DFT results

According to r2SCAN+U+rVV10, Cs₂TaVBr₆ (space group P3̄m1, No. 164) has a V/N of 30.8 Å³/atom.

According to DFT-r2SCAN, Ca3La2Fe3O12 (space group P-1) has a heat of formation of -2.63 eV per atom.

According to DFT-r2SCAN, PbMg(CO3)2 (space group R-3c) has a calculated density of 5.01 g/cm³ and an E_coh of 5.53 eV per atom.

According to DFT-r2SCAN, LiYPt₂ (space group Fm3̄m, No. 225) has a calculated band gap of 0.00 eV.

At the DFT-r2SCAN level, LiNi₃ (space group Imm2, No. 44) shows a heat of formation of 0.01 eV per atom.

According to r2SCANh, copper trifluoride (CuF₃) (space group R3̄c, No. 167) has a calculated Eg^dir of 3.30 eV and a calculated density of 4.60 g/cm³.

According to r2SCAN+U, coffinite (uranium orthosilicate) has a net magnetization of 0.00 μB per atom.

According to DFT-PBE, Cs₂Mn₄S₅ (space group C2/m, No. 12) has a net magnetization of 0.00 μB per atom.

According to r2SCAN+D4, RhIr₂Te₃Cl₃ (space group C2/m, No. 12) has a heat of formation of -0.53 eV per atom.

At the DFT-r2SCAN level, potassium iron disulfide (KFeS₂) (space group I4̄2d, No. 122) shows a heat of formation of -0.98 eV per atom.

At the r2SCAN+U level, Ac₂AlTiO₆ (space group I4/mmm, No. 139) shows a shear modulus of 88.6 GPa and an elastic modulus of 230 GPa.

At the DFT-r2SCAN level, NiVO₃ (space group I4mm, No. 107) shows a maximum local magnetic moment of 1.55 μ_B and a magnetic polarization J of 0.00 T.

According to DFT-PBE, Sr3AsTe2 (space group P63/mcm) has a net magnetization of 0.00 μB per atom.

According to DFT-PBE, Ti4ReOsPd2 (space group P4/mmm) has a net magnetization of 0.00 μB per atom.

According to DFT-r2SCAN, NbRu3B (space group Pm-3m) has a calculated density of 10.19 g/cm³, a decomposition energy (negative if stable) of 98 meV per atom, an E_coh of 6.60 eV per atom and a density of states at the Fermi energy of 0.28 per eV per atom.

According to DFT-r2SCAN, Na₂MnIrO₆ (space group P2₁/c, No. 14) has a net magnetization of 0.00 μB per atom.

At the r2SCAN+rVV10 level, SrSe₇O₁₅ (space group Pc, No. 7) shows a heat of formation of -1.01 eV per atom.

At the DFT-r2SCAN level, BiB₂AsO₆ (space group Pc, No. 7) shows a calculated density of 4.93 g/cm³, a decomposition energy (negative if stable) of 70 meV per atom and an E_coh of 5.36 eV per atom.

According to DFT-r2SCAN, K2Sm3H3S4 (space group P-3m1) (remark: 4f moments left out) has a net magnetization of 0.00 μB per atom.

At the r2SCAN+U level, Mn3OsO6 (space group R3) shows a V/N of 11.0 Å³/atom.

At the DFT-r2SCAN level, MnFe₂TiS₄ (space group P4̄2m, No. 111) shows a maximum local magnetic moment of 4.08 μ_B, a magnetic polarization J of 0.00 T and an energy of the lowest non-ferromagnetic order relative to the ferromagnetic state of -11 meV per magnetic atom.

According to DFT-r2SCAN, V₂ReRu₉ (space group R3m, No. 160) has a net magnetization of 0.00 μB per atom.

At the DFT-r2SCAN level, OsV₂O₆ (space group P4̄2₁m, No. 113) shows a net magnetization of 0.22 μB per atom.

According to DFT-PBE, LaW2Os2B4 (space group P-4) has a calculated density of 12.68 g/cm³, a decomposition energy (negative if stable) of 124 meV per atom, an E_coh of 7.27 eV per atom and a density of states at the Fermi energy of 0.58 per eV per atom.

At the r2SCAN+D4 level, (SO2)(SF3)(SO3F) (space group P1) shows a heat of formation of -1.42 eV per atom.

According to PBE, from the elastic constants, NaThAu2Ge2 (space group P-3m1) has a vL (polycrystal) of 2.79 km s⁻¹, a polycrystalline transverse sound velocity of 1.67 km s⁻¹ and a Debye temperature θD calculated from elastic constants of 188 K.

According to r2SCAN+U, KFeTiO₄ (space group Pc, No. 7) has a heat of formation of -2.41 eV per atom.

According to DFT-r2SCAN, ThMn₂Ge₂ (space group I4/mmm, No. 139) has a calculated density of 8.58 g/cm³, a decomposition energy (negative if stable) of -126 meV per atom, an E_coh of 4.63 eV per atom and a density of states at the Fermi energy of 0.26 per eV per atom.

According to DFT-r2SCAN, Co₂Ge₂Si (space group P3̄m1, No. 164) has a V/N of 12.8 Å³/atom.

According to r2SCAN+D4, SiH3F (space group P21/c) has a net magnetization of 0.00 μB per atom.

At the DFT-r2SCAN level, U₅ON₄ (space group P1̄, No. 2) shows a calculated density of 14.25 g/cm³, a decomposition energy (negative if stable) of 18 meV per atom, an E_coh of 6.68 eV per atom and a density of states at the Fermi energy of 0.63 per eV per atom.

Experiment gives LiReO4 (phase not stated) a formation enthalpy of -1060.4 kJ/mol (298.15 K). According to DFT-PBE, lithium rhenate(VII) (LiReO₄) (space group P6₃mc, No. 186) has a heat of formation of -1.93 eV per atom.